Relaxed structures from a DFT study of Zr in place of Zn at the 180° domain wall on (21-30) in wurtzite ZnO

They can include metastable forms and reference structures, such as a clean host or a free molecule. Learned potentials proposed many of the starting structures, and made any amorphous part.

The defect with the wall at one place (O108Zn107Zr, charge +2), relaxed in r2SCAN+rVV10:
216
Lattice="10.3901 0 0 0 8.5351 0 -0.0003 3.0373 28.6637" pbc="T T T"
O 2.824 0.244 0.386
O 8.021 0.247 0.401
Zn 4.849 0.252 0.42
Zn 10.044 0.253 0.432
O 0.233 2.062 0.755
Zn 2.258 2.052 0.776
O 5.422 2.062 0.753
Zn 7.447 2.052 0.784
O 2.827 5.739 1.461
Zn 4.85 5.738 1.49
O 8.025 5.742 1.469
Zn 10.046 5.739 1.496
O 0.26 7.559 1.799
Zn 2.231 7.56 1.8
O 5.45 7.56 1.794
Zn 7.421 7.56 1.807
O 2.857 2.688 2.504
Zn 4.827 2.684 2.512
O 8.053 2.689 2.508
Zn 10.023 2.684 2.512
O 0.263 4.506 2.857
Zn 2.233 4.514 2.86
O 5.457 4.507 2.855
Zn 7.426 4.514 2.863
O 2.86 8.176 3.553
Zn 4.829 8.176 3.566
O 8.055 8.177 3.557
Zn 10.024 8.175 3.568
O 0.265 1.464 3.91
Zn 2.235 1.465 3.919
O 5.459 1.464 3.91
Zn 7.429 1.465 3.92
O 2.863 5.124 4.614
Zn 4.832 5.121 4.62
O 8.059 5.125 4.615
Zn 10.028 5.121 4.62
O 0.268 6.948 4.958
O 5.461 6.949 4.958
Zn 2.239 6.952 4.96
Zn 7.432 6.952 4.96
O 2.864 2.075 5.675
Zn 4.835 2.072 5.672
O 8.06 2.076 5.675
Zn 10.031 2.071 5.671
O 0.266 3.899 6.017
Zn 2.235 3.903 6.012
O 5.461 3.9 6.018
Zn 7.429 3.903 6.011
O 2.862 7.56 6.723
Zn 4.831 7.56 6.712
O 8.057 7.561 6.721
Zn 10.027 7.559 6.71
O 0.263 0.847 7.078
Zn 2.231 0.849 7.067
O 5.457 0.848 7.079
Zn 7.426 0.849 7.064
O 2.86 4.517 7.778
Zn 4.829 4.51 7.77
O 8.055 4.518 7.776
Zn 10.025 4.509 7.769
O 0.261 6.335 8.122
Zn 2.231 6.34 8.121
O 5.453 6.336 8.128
Zn 7.423 6.34 8.115
O 2.854 1.462 8.841
Zn 4.825 1.462 8.83
O 8.05 1.463 8.836
Zn 10.021 1.462 8.828
Zn 2.256 3.284 9.142
Zn 7.445 3.283 9.135
O 0.234 3.281 9.163
O 5.423 3.283 9.168
Zn 10.046 6.974 9.843
O 2.825 6.958 9.884
Zn 4.851 6.971 9.854
O 8.022 6.964 9.872
O 0.23 8.777 10.239
Zn 2.256 8.769 10.214
O 5.42 8.777 10.243
Zn 7.444 8.771 10.206
Zn 0.255 3.903 11.001
O 2.284 3.894 11.031
Zn 5.45 3.906 11.009
O 7.478 3.895 11.02
Zn 8.048 5.701 11.349
Zn 2.859 5.7 11.368
O 4.885 5.715 11.386
O 10.078 5.712 11.37
Zn 0.267 9.389 12.079
O 2.292 9.386 12.103
Zn 5.463 9.393 12.085
O 7.489 9.388 12.09
Zn 2.904 2.67 12.388
O 4.874 2.681 12.435
Zn 8.094 2.671 12.377
O 10.067 2.676 12.424
Zn 0.323 6.341 13.067
O 2.289 6.337 13.149
Zn 5.512 6.343 13.094
O 7.481 6.339 13.123
Zn 8.111 8.161 13.437
Zn 2.921 8.164 13.455
O 4.889 8.163 13.501
O 10.083 8.152 13.493
Zn 0.348 3.289 14.134
O 2.311 3.291 14.201
Zn 5.535 3.296 14.156
O 7.503 3.292 14.183
Zn 2.953 5.112 14.503
Zn 8.133 5.114 14.476
O 10.104 5.112 14.522
O 4.915 5.121 14.551
Zn 0.357 8.772 15.199
Zn 5.554 8.78 15.217
O 7.523 8.769 15.241
O 2.32 8.773 15.266
Zn 8.142 2.06 15.534
Zn 2.968 2.062 15.554
O 4.931 2.075 15.602
O 10.118 2.065 15.578
Zn 0.404 5.781 16.168
O 2.351 5.723 16.328
Zn 5.576 5.75 16.256
O 7.551 5.744 16.278
Zn 2.989 7.563 16.629
Zn 8.172 7.569 16.614
O 4.951 7.563 16.663
O 10.152 7.556 16.68
Zn 0.416 2.623 17.269
Zn 5.584 2.662 17.331
O 7.562 2.664 17.343
O 2.366 2.693 17.371
Zn 3.08 4.489 17.635
Zn 8.093 4.49 17.617
O 5.021 4.521 17.732
O 10.159 4.513 17.68
O 2.37 8.156 18.431
Zn 5.599 8.181 18.388
O 7.578 8.18 18.4
Zn 0.418 8.267 18.357
Zn 3.012 9.997 18.758
O 4.972 10 18.77
Zn 8.185 10.01 18.755
O 10.17 10.056 18.778
Zr 0.33 5.135 19.473
O 2.325 5.12 19.469
Zn 5.689 5.122 19.47
O 7.737 5.116 19.468
O 5.029 6.936 19.824
Zn 3.086 7.005 19.838
Zn 8.095 7.023 19.846
O 10.166 7.005 19.836
O 2.379 10.618 20.522
Zn 5.594 10.585 20.536
O 7.574 10.58 20.527
Zn 0.428 10.529 20.567
Zn 3.084 3.86 20.936
O 5.025 3.917 20.864
O 10.162 3.889 20.906
Zn 8.094 3.852 20.952
O 2.365 7.546 21.564
Zn 5.585 7.565 21.631
O 7.562 7.555 21.609
Zn 0.417 7.614 21.706
O 4.955 9.391 21.936
Zn 2.994 9.385 21.968
Zn 8.158 9.388 21.993
O 10.136 9.403 21.964
O 2.353 4.506 22.61
Zn 5.576 4.517 22.692
O 7.551 4.508 22.663
Zn 0.408 4.508 22.786
Zn 2.982 6.337 23.028
O 4.942 6.339 22.993
Zn 8.164 6.336 23.047
O 10.141 6.327 22.98
O 2.328 9.991 23.687
Zn 5.548 9.995 23.742
O 7.519 9.994 23.713
Zn 0.364 9.997 23.776
O 4.921 3.291 24.041
Zn 2.96 3.279 24.079
Zn 8.137 3.277 24.109
O 10.108 3.28 24.071
O 2.307 6.939 24.738
Zn 0.343 6.947 24.808
O 7.51 6.941 24.761
Zn 5.542 6.95 24.796
Zn 2.938 8.764 25.135
O 4.902 8.771 25.104
O 10.095 8.763 25.112
Zn 8.126 8.767 25.151
O 2.291 3.9 25.79
O 7.482 3.902 25.818
Zn 0.324 3.895 25.881
Zn 5.513 3.899 25.851
Zn 2.917 5.723 26.194
O 4.884 5.725 26.156
Zn 8.108 5.722 26.211
O 10.079 5.72 26.159
Zn 0.304 9.384 26.919
O 2.275 9.379 26.856
Zn 5.497 9.388 26.909
O 7.469 9.38 26.872
Zn 2.867 11.201 27.207
O 4.89 11.207 27.199
Zn 8.055 11.2 27.226
O 10.084 11.199 27.213
O 2.287 6.344 27.906
O 7.482 6.346 27.919
Zn 0.26 6.359 27.936
Zn 5.454 6.358 27.932
Zn 2.855 8.153 28.282
O 4.881 8.164 28.27
Zn 8.047 8.154 28.293
O 10.076 8.162 28.276

The defect with the wall at one place (O108Zn107Zr, charge +2), relaxed in r2SCAN+rVV10:
216
Lattice="10.3901 0 0 0 8.5351 0 -0.0003 3.0373 28.6637" pbc="T T T"
O 2.91 0.243 0.387
O 8.105 0.242 0.398
Zn 4.938 0.256 0.377
Zn 10.134 0.253 0.368
Zn 2.34 2.05 0.717
Zn 7.529 2.047 0.735
O 0.31 2.062 0.738
O 5.503 2.065 0.754
Zn 10.119 5.739 1.447
O 2.896 5.737 1.458
Zn 4.923 5.743 1.452
O 8.093 5.734 1.47
Zn 2.291 7.555 1.743
O 0.318 7.561 1.792
O 5.511 7.566 1.804
Zn 7.481 7.553 1.755
Zn 10.06 2.69 2.433
O 2.902 2.689 2.491
Zn 4.871 2.693 2.462
O 8.094 2.686 2.517
Zn 2.271 4.51 2.804
Zn 7.46 4.513 2.821
O 0.299 4.501 2.861
O 5.493 4.512 2.869
Zn 4.844 8.18 3.523
Zn 10.032 8.173 3.501
O 2.877 8.176 3.551
O 8.069 8.174 3.569
Zn 2.246 1.463 3.843
O 0.275 1.461 3.89
O 5.464 1.47 3.919
Zn 7.426 1.46 3.87
O 2.854 5.119 4.609
Zn 4.823 5.13 4.584
O 8.057 5.121 4.633
Zn 10.02 5.12 4.566
O 0.259 6.949 4.946
Zn 2.234 6.944 4.901
Zn 7.408 6.946 4.92
O 5.444 6.959 4.97
Zn 9.97 2.13 5.534
O 2.824 2.093 5.646
Zn 4.799 2.099 5.623
O 8.024 2.071 5.696
O 0.222 3.904 6.048
Zn 2.202 3.918 5.981
O 5.424 3.912 6.031
Zn 7.385 3.911 5.996
Zn 9.957 7.506 6.636
O 2.811 7.548 6.711
Zn 4.789 7.546 6.698
O 8.007 7.576 6.738
Zn 2.279 0.84 6.984
Zn 7.293 0.837 7.002
O 0.214 0.861 7.047
O 5.352 0.87 7.099
Zn 9.954 4.615 7.724
O 2.794 4.529 7.768
Zn 4.773 4.53 7.755
O 8.003 4.503 7.798
O 5.4 6.348 8.137
Zn 7.36 6.344 8.124
O 0.201 6.405 8.145
Zn 2.187 6.359 8.122
O 2.634 1.465 8.835
Zn 4.682 1.47 8.837
O 8.048 1.467 8.836
Zr 10.042 1.483 8.84
O 5.342 3.284 9.19
O 0.207 3.352 9.203
Zn 2.276 3.372 9.213
Zn 7.285 3.352 9.204
O 2.799 6.928 9.894
Zn 4.779 6.933 9.903
Zn 9.945 6.877 9.934
O 7.994 6.964 9.889
O 5.348 8.8 10.23
Zn 2.277 8.736 10.319
Zn 7.29 8.742 10.301
O 0.212 8.772 10.272
O 8.008 3.892 10.93
O 2.812 3.903 10.975
Zn 4.789 3.912 10.998
Zn 9.957 3.961 11.073
O 5.419 5.738 11.301
Zn 7.38 5.731 11.334
O 0.239 5.75 11.33
Zn 2.217 5.736 11.359
O 2.825 9.39 12.03
O 8.022 9.388 11.976
Zn 4.8 9.399 12.058
Zn 9.968 9.39 12.153
O 0.236 2.674 12.346
Zn 2.213 2.683 12.414
O 5.434 2.686 12.359
Zn 7.394 2.683 12.395
O 2.859 6.341 13.079
Zn 4.83 6.341 13.108
O 8.05 6.336 13.053
Zn 10.014 6.343 13.142
O 0.271 8.161 13.437
O 5.458 8.173 13.406
Zn 7.418 8.16 13.445
Zn 2.242 8.159 13.476
O 2.87 3.287 14.127
O 8.074 3.285 14.104
Zn 4.839 3.297 14.162
Zn 10.038 3.293 14.174
O 0.287 5.11 14.478
Zn 2.256 5.113 14.517
O 5.48 5.118 14.469
Zn 7.444 5.109 14.501
O 2.902 8.783 15.184
Zn 4.871 8.781 15.217
O 8.093 8.78 15.155
Zn 10.06 8.776 15.249
O 0.306 2.066 15.525
O 5.5 2.071 15.521
Zn 2.276 2.067 15.577
Zn 7.468 2.068 15.561
O 2.918 5.726 16.238
O 8.111 5.723 16.221
Zn 4.891 5.734 16.276
Zn 10.083 5.73 16.286
O 0.304 7.546 16.58
Zn 2.332 7.545 16.592
Zn 7.521 7.545 16.573
O 5.498 7.554 16.565
O 2.908 2.691 17.285
Zn 4.936 2.705 17.298
O 8.102 2.688 17.271
Zn 10.13 2.705 17.303
O 0.314 4.508 17.642
O 5.509 4.511 17.636
Zn 7.536 4.498 17.648
Zn 2.344 4.499 17.66
O 2.371 8.165 18.431
O 7.568 8.162 18.416
Zn 0.347 8.172 18.463
Zn 5.543 8.172 18.45
Zn 2.946 9.97 18.814
O 4.97 9.981 18.784
Zn 8.134 9.969 18.805
O 10.16 9.981 18.786
Zn 0.348 5.123 19.526
O 2.369 5.125 19.499
Zn 5.544 5.122 19.52
O 7.567 5.122 19.49
Zn 2.973 6.943 19.837
O 4.945 6.944 19.825
Zn 8.164 6.943 19.829
O 10.135 6.943 19.83
Zn 0.373 10.603 20.543
O 2.343 10.608 20.539
Zn 5.569 10.603 20.542
O 7.539 10.606 20.534
Zn 2.97 3.897 20.893
O 4.94 3.891 20.886
Zn 8.163 3.897 20.889
O 10.133 3.889 20.888
Zn 0.373 7.559 21.599
O 2.342 7.561 21.587
Zn 5.569 7.56 21.597
O 7.537 7.56 21.583
O 4.938 9.384 21.941
Zn 8.163 9.383 21.949
O 10.133 9.383 21.941
Zn 2.969 9.384 21.951
O 2.339 4.509 22.645
Zn 5.566 4.506 22.65
O 7.534 4.508 22.643
Zn 0.37 4.505 22.651
Zn 2.966 6.336 22.99
O 4.937 6.333 22.989
Zn 8.159 6.337 22.99
O 10.13 6.332 22.989
Zn 0.367 9.991 23.702
O 2.338 9.996 23.705
Zn 5.563 9.992 23.703
O 7.534 9.995 23.704
Zn 2.968 3.287 24.041
O 4.937 3.285 24.049
Zn 8.163 3.288 24.042
O 10.131 3.284 24.048
Zn 0.37 6.945 24.741
Zn 5.566 6.945 24.743
O 2.34 6.945 24.751
O 7.535 6.945 24.753
Zn 2.97 8.769 25.095
O 4.939 8.768 25.11
Zn 8.165 8.769 25.097
O 10.134 8.767 25.108
Zn 0.371 3.895 25.8
O 2.341 3.903 25.806
Zn 5.566 3.896 25.801
O 7.536 3.902 25.808
Zn 2.972 5.725 26.146
O 4.941 5.722 26.158
Zn 8.164 5.725 26.152
O 10.133 5.72 26.153
Zn 0.372 9.383 26.86
O 2.343 9.384 26.866
Zn 5.567 9.383 26.861
O 7.539 9.382 26.871
Zn 2.947 11.204 27.166
O 4.969 11.205 27.2
Zn 8.136 11.204 27.172
O 10.158 11.203 27.194
O 2.368 6.349 27.902
O 7.565 6.343 27.914
Zn 0.344 6.361 27.874
Zn 5.54 6.358 27.885
Zn 2.946 8.156 28.237
Zn 8.134 8.155 28.245
O 4.97 8.164 28.274
O 10.16 8.163 28.27

The defect with the wall at one place (O108Zn107Zr, charge +2), relaxed in r2SCAN+rVV10:
216
Lattice="10.3901 0 0 0 8.5351 0 -0.0003 3.0373 28.6637" pbc="T T T"
O 2.854 0.243 0.39
Zn 4.88 0.243 0.392
O 8.05 0.244 0.392
Zn 10.077 0.244 0.393
O 0.26 2.051 0.747
O 5.452 2.051 0.749
Zn 7.478 2.05 0.753
Zn 2.287 2.05 0.752
O 2.859 5.738 1.461
Zn 4.883 5.731 1.463
O 8.055 5.738 1.462
Zn 10.079 5.731 1.461
O 0.285 7.553 1.788
Zn 2.257 7.556 1.777
O 5.479 7.554 1.789
Zn 7.45 7.556 1.776
O 2.883 2.683 2.501
Zn 4.852 2.677 2.484
O 8.078 2.684 2.5
Zn 10.047 2.676 2.481
O 0.288 4.499 2.846
Zn 2.258 4.509 2.833
Zn 7.451 4.509 2.83
O 5.481 4.5 2.85
Zn 4.851 8.17 3.538
Zn 10.046 8.167 3.536
O 2.883 8.171 3.553
O 8.078 8.172 3.551
O 0.286 1.455 3.901
Zn 2.256 1.459 3.891
O 5.48 1.458 3.907
Zn 7.449 1.458 3.888
O 2.884 5.121 4.61
Zn 4.851 5.118 4.591
O 8.079 5.121 4.605
Zn 10.047 5.116 4.584
Zn 2.257 6.947 4.935
Zn 7.451 6.947 4.931
O 0.287 6.941 4.953
O 5.48 6.945 4.956
Zn 4.852 2.068 5.645
Zn 10.048 2.064 5.638
O 2.882 2.071 5.671
O 8.077 2.071 5.665
O 0.286 3.892 6.002
Zn 2.254 3.898 5.984
O 5.476 3.897 6.015
Zn 7.442 3.897 5.973
O 2.877 7.555 6.723
Zn 4.846 7.559 6.687
O 8.075 7.556 6.716
Zn 10.043 7.554 6.683
Zn 2.249 0.843 7.039
Zn 7.44 0.842 7.03
O 0.281 0.842 7.069
O 5.473 0.846 7.077
Zn 4.844 4.514 7.745
Zn 10.036 4.513 7.722
O 2.875 4.514 7.775
O 8.071 4.517 7.757
O 0.278 6.329 8.125
Zn 2.248 6.336 8.102
O 5.468 6.338 8.128
Zn 7.435 6.334 8.088
O 2.876 1.458 8.837
Zn 4.848 1.466 8.81
O 8.065 1.462 8.827
Zn 10.031 1.465 8.791
O 0.255 3.284 9.144
Zn 2.284 3.276 9.116
Zn 7.455 3.281 9.09
O 5.438 3.29 9.17
Zn 4.869 6.981 9.838
Zn 10.056 6.981 9.82
O 2.842 6.947 9.887
O 8.047 6.954 9.864
O 0.256 8.784 10.22
Zn 2.291 8.761 10.191
O 5.438 8.788 10.248
Zn 7.456 8.759 10.171
Zn 0.292 3.989 10.909
O 2.305 3.89 11.042
Zn 5.499 3.937 10.988
O 7.538 3.913 10.991
Zn 2.908 5.699 11.368
O 4.929 5.732 11.39
Zn 8.073 5.725 11.355
O 10.116 5.747 11.415
Zn 0.31 9.349 12.038
O 2.325 9.401 12.1
Zn 5.516 9.386 12.087
O 7.555 9.372 12.071
Zn 3.032 2.651 12.323
Zn 8.053 2.661 12.323
O 4.977 2.703 12.449
O 10.121 2.702 12.399
Zn 5.558 6.363 13.102
O 7.537 6.358 13.127
Zn 0.387 6.455 13.073
O 2.337 6.331 13.152
Zn 2.975 8.177 13.467
O 4.938 8.179 13.5
Zn 8.146 8.186 13.478
O 10.131 8.233 13.523
Zr 0.315 3.321 14.191
O 2.305 3.298 14.186
Zn 5.666 3.304 14.187
O 7.71 3.294 14.182
O 5.01 5.116 14.545
Zn 3.068 5.182 14.557
Zn 8.078 5.197 14.566
O 10.146 5.185 14.561
O 2.365 8.796 15.244
Zn 0.417 8.716 15.301
Zn 5.576 8.765 15.263
O 7.555 8.759 15.254
Zn 3.07 2.042 15.648
O 5.013 2.098 15.583
O 10.15 2.077 15.624
Zn 8.076 2.034 15.667
O 2.357 5.722 16.284
O 7.555 5.732 16.329
Zn 5.577 5.74 16.35
Zn 0.41 5.793 16.427
Zn 2.988 7.563 16.686
O 4.948 7.566 16.659
Zn 8.151 7.565 16.713
O 10.128 7.582 16.689
O 2.351 2.682 17.331
Zn 5.573 2.693 17.412
O 7.55 2.683 17.385
Zn 0.406 2.686 17.508
Zn 2.982 4.513 17.747
O 4.942 4.515 17.715
O 10.139 4.504 17.701
Zn 8.162 4.513 17.767
O 2.331 8.167 18.407
O 7.521 8.171 18.435
Zn 0.368 8.172 18.496
Zn 5.551 8.17 18.461
Zn 2.962 9.991 18.805
O 4.925 10.001 18.764
Zn 8.138 9.989 18.836
O 10.111 9.989 18.794
Zn 0.348 5.119 19.529
O 2.314 5.117 19.46
Zn 5.546 5.123 19.517
O 7.517 5.119 19.482
O 4.909 6.947 19.825
O 10.102 6.938 19.833
Zn 2.943 6.944 19.858
Zn 8.13 6.947 19.874
O 2.305 10.605 20.52
O 7.496 10.607 20.549
Zn 0.338 10.601 20.6
Zn 5.526 10.605 20.57
Zn 2.931 3.899 20.907
O 4.898 3.897 20.876
Zn 8.122 3.898 20.924
O 10.093 3.892 20.88
Zn 0.325 7.549 21.629
O 2.293 7.556 21.58
Zn 5.517 7.556 21.62
O 7.487 7.557 21.596
O 4.886 9.381 21.937
O 10.081 9.372 21.949
Zn 2.918 9.382 21.965
Zn 8.11 9.381 21.982
O 2.286 4.507 22.634
O 7.48 4.508 22.649
Zn 0.317 4.503 22.673
Zn 5.51 4.505 22.668
Zn 2.911 6.333 23.015
O 4.88 6.33 22.991
Zn 8.105 6.333 23.025
O 10.075 6.325 22.997
Zn 0.31 9.986 23.735
O 2.28 9.991 23.698
Zn 5.502 9.989 23.725
O 7.473 9.992 23.712
O 4.875 3.282 24.043
O 10.072 3.279 24.045
Zn 2.908 3.284 24.06
Zn 8.102 3.284 24.069
Zn 0.309 6.938 24.774
O 2.278 6.941 24.752
Zn 5.502 6.94 24.77
O 7.471 6.942 24.76
Zn 2.906 8.766 25.117
O 4.874 8.763 25.105
Zn 8.101 8.765 25.126
O 10.069 8.76 25.11
Zn 0.304 3.889 25.823
O 2.275 3.898 25.802
Zn 5.498 3.89 25.821
O 7.469 3.899 25.809
Zn 2.904 5.72 26.174
O 4.873 5.715 26.158
Zn 8.099 5.72 26.179
O 10.068 5.712 26.16
Zn 0.304 9.377 26.884
O 2.276 9.38 26.866
Zn 5.497 9.378 26.881
O 7.469 9.38 26.873
Zn 2.871 11.203 27.191
O 4.895 11.197 27.194
Zn 8.065 11.202 27.195
O 10.091 11.196 27.195
Zn 0.276 6.346 27.907
O 2.303 6.345 27.91
Zn 5.468 6.347 27.906
O 7.495 6.345 27.913
Zn 2.873 8.154 28.263
O 4.899 8.154 28.266
Zn 8.068 8.153 28.265
O 10.095 8.152 28.266

The defect with the wall at one place (O108Zn107Zr, charge +2), relaxed in r2SCAN+rVV10:
216
Lattice="10.3901 0 0 0 8.5351 0 -0.0003 3.0373 28.6637" pbc="T T T"
O 2.861 0.245 0.392
Zn 4.888 0.243 0.392
O 8.058 0.247 0.393
Zn 10.084 0.242 0.393
O 0.268 2.05 0.746
O 5.46 2.051 0.747
Zn 2.295 2.054 0.752
Zn 7.487 2.053 0.752
O 2.869 5.739 1.465
Zn 4.894 5.731 1.464
O 8.065 5.74 1.464
Zn 10.09 5.73 1.462
O 0.296 7.552 1.788
Zn 2.268 7.558 1.78
O 5.489 7.554 1.789
Zn 7.462 7.558 1.778
O 2.895 2.686 2.5
Zn 4.864 2.68 2.482
O 8.09 2.687 2.498
Zn 10.06 2.678 2.48
O 0.302 4.5 2.849
Zn 2.272 4.511 2.841
Zn 7.465 4.511 2.836
O 5.495 4.502 2.853
Zn 4.866 8.169 3.54
Zn 10.062 8.166 3.539
O 2.898 8.171 3.557
O 8.093 8.173 3.552
O 0.302 1.456 3.897
Zn 2.271 1.461 3.89
O 5.496 1.459 3.903
Zn 7.465 1.461 3.885
O 2.9 5.121 4.619
Zn 4.869 5.12 4.595
O 8.096 5.123 4.611
Zn 10.064 5.118 4.588
Zn 2.275 6.949 4.942
Zn 7.468 6.95 4.934
O 0.304 6.943 4.958
O 5.497 6.947 4.96
Zn 4.87 2.071 5.639
Zn 10.065 2.066 5.632
O 2.901 2.073 5.667
O 8.095 2.076 5.66
O 0.305 3.891 6.006
Zn 2.275 3.898 5.997
O 5.496 3.898 6.019
Zn 7.465 3.9 5.984
O 2.897 7.559 6.73
Zn 4.868 7.559 6.696
O 8.094 7.561 6.719
Zn 10.064 7.554 6.693
Zn 2.268 0.851 7.039
Zn 7.46 0.85 7.027
O 0.299 0.847 7.063
O 5.493 0.852 7.072
Zn 4.855 4.518 7.741
Zn 10.061 4.513 7.722
O 2.888 4.508 7.789
O 8.093 4.514 7.77
O 0.294 6.33 8.132
Zn 2.263 6.334 8.097
O 5.484 6.339 8.136
Zn 7.45 6.335 8.08
O 2.887 1.467 8.834
Zn 4.856 1.467 8.798
O 8.084 1.474 8.821
Zn 10.05 1.464 8.782
Zn 7.434 3.288 9.118
O 0.297 3.286 9.172
Zn 2.27 3.289 9.171
O 5.474 3.294 9.184
O 2.874 6.94 9.905
Zn 4.847 6.96 9.864
O 8.088 6.95 9.872
Zn 10.054 6.954 9.855
Zn 7.466 8.763 10.148
O 0.265 8.776 10.206
Zn 2.295 8.766 10.177
O 5.449 8.781 10.224
Zn 10.021 3.993 10.803
O 8.04 3.927 10.909
Zn 4.902 3.953 10.894
O 2.872 3.897 10.962
Zn 7.467 5.751 11.238
O 0.253 5.741 11.324
Zn 2.296 5.709 11.267
O 5.453 5.756 11.303
Zn 0.293 9.358 12.018
O 2.313 9.386 12.095
Zn 5.506 9.379 12.06
O 7.548 9.375 12.052
Zn 7.956 2.668 12.34
Zn 3.016 2.605 12.393
O 10.135 2.694 12.411
O 5.016 2.692 12.454
Zn 5.52 6.37 13.142
O 7.562 6.359 13.123
Zn 0.322 6.463 13.117
O 2.328 6.327 13.164
Zn 2.954 8.157 13.461
O 4.92 8.184 13.49
Zn 8.128 8.186 13.462
O 10.114 8.248 13.515
Zr 0.299 3.319 14.186
O 2.296 3.29 14.186
Zn 5.646 3.305 14.19
O 7.693 3.296 14.184
O 4.989 5.115 14.55
Zn 3.046 5.181 14.55
Zn 8.057 5.202 14.559
O 10.125 5.186 14.559
O 2.351 8.793 15.239
O 7.538 8.761 15.244
Zn 0.402 8.72 15.296
Zn 5.561 8.77 15.256
O 4.997 2.099 15.588
O 10.133 2.075 15.623
Zn 3.056 2.031 15.661
Zn 8.065 2.03 15.667
O 2.341 5.716 16.285
O 7.538 5.73 16.328
Zn 5.563 5.741 16.357
Zn 0.395 5.793 16.429
Zn 2.971 7.559 16.681
O 4.932 7.567 16.651
Zn 8.133 7.566 16.703
O 10.112 7.582 16.682
O 2.333 2.679 17.334
Zn 5.56 2.693 17.415
O 7.536 2.682 17.383
Zn 0.387 2.684 17.505
Zn 2.966 4.51 17.747
O 4.926 4.514 17.715
O 10.124 4.503 17.699
Zn 8.146 4.512 17.764
O 2.316 8.164 18.403
O 7.506 8.169 18.427
Zn 0.353 8.171 18.49
Zn 5.536 8.17 18.455
Zn 2.947 9.987 18.806
O 4.91 9.999 18.764
Zn 8.123 9.987 18.834
O 10.096 9.987 18.793
Zn 0.334 5.118 19.527
O 2.3 5.116 19.46
Zn 5.532 5.123 19.517
O 7.502 5.118 19.481
O 4.896 6.947 19.82
O 10.088 6.937 19.828
Zn 2.929 6.943 19.855
Zn 8.116 6.947 19.869
O 2.292 10.603 20.52
O 7.483 10.605 20.547
Zn 0.325 10.599 20.598
Zn 5.514 10.604 20.569
Zn 2.918 3.897 20.907
O 4.885 3.896 20.875
Zn 8.109 3.896 20.922
O 10.08 3.89 20.878
Zn 0.313 7.548 21.625
O 2.282 7.555 21.577
Zn 5.506 7.555 21.616
O 7.476 7.556 21.592
O 4.876 9.38 21.936
O 10.07 9.371 21.948
Zn 2.907 9.381 21.964
Zn 8.099 9.379 21.98
O 2.277 4.506 22.634
O 7.471 4.507 22.647
Zn 0.308 4.502 22.671
Zn 5.501 4.504 22.666
Zn 2.903 6.333 23.012
O 4.872 6.33 22.988
Zn 8.096 6.333 23.021
O 10.067 6.325 22.994
Zn 0.303 9.985 23.733
O 2.273 9.991 23.698
Zn 5.495 9.989 23.724
O 7.466 9.992 23.711
O 4.869 3.282 24.042
O 10.065 3.278 24.044
Zn 2.902 3.284 24.06
Zn 8.096 3.284 24.067
Zn 0.304 6.938 24.77
O 2.273 6.941 24.75
Zn 5.498 6.94 24.766
O 7.467 6.942 24.758
Zn 2.902 8.766 25.118
O 4.87 8.763 25.105
Zn 8.097 8.765 25.125
O 10.066 8.759 25.11
Zn 0.303 3.888 25.822
O 2.273 3.898 25.803
Zn 5.497 3.889 25.82
O 7.467 3.899 25.809
Zn 2.903 5.721 26.172
O 4.872 5.715 26.156
Zn 8.098 5.721 26.176
O 10.068 5.712 26.158
Zn 0.306 9.376 26.883
O 2.277 9.38 26.869
Zn 5.499 9.377 26.88
O 7.471 9.381 26.873
Zn 2.872 11.204 27.193
O 4.897 11.196 27.193
Zn 8.067 11.204 27.196
O 10.092 11.195 27.194
Zn 0.28 6.345 27.904
O 2.306 6.348 27.909
Zn 5.471 6.346 27.904
O 7.498 6.348 27.911
Zn 2.878 8.156 28.266
O 4.904 8.153 28.267
Zn 8.072 8.155 28.267
O 10.099 8.151 28.267
